Formula	Space group	Theory	Result
tetragonal YNbO₄	-	r²SCAN	lowest q = 0 optical phonon frequency ν_opt (minus sign if imaginary) 109.7 cm^-1; ε_∞ (isotropic average) 4.421; mean long-wavelength refractive index 2.103; extraordinary minus ordinary refractive index -0.065
orthorhombic AlYGaSn	Pmmm, No. 47	PBEsol	lowest q = 0 optical phonon frequency ν_opt (minus sign if imaginary) 42.80 cm^-1
rhombohedral InGa₄NAs₄	R3m, No. 160	PBEsol	lowest q = 0 optical phonon frequency ν_opt (minus sign if imaginary) 39.11 cm^-1
trigonal Cu₄SSeTe₂	P3m1, No. 156	MACE-MPA-0 (machine-learned potential)	lowest q = 0 optical phonon frequency ν_opt (minus sign if imaginary) 32.47 cm^-1